hydroxylated anatase TiO₂(001) slab with 4.7 terminally bound OH per nm² of surface, Ti atom (in Cl3Ti; bonded to 3 Cl, and to 2 O of the surface) of the adsorbed product of the step O-H* + TiCl4 → O-TiCl3* + HCl, coverage = 0.78/nm2 by r²SCAN on r²SCAN+rVV10 geometries (remark: the real surface's full reconstruction is left out; the product may have lower forms) → screening electrons gained by the adsorbate with the core hole (Bader count, which overstates charge transfer) 0.59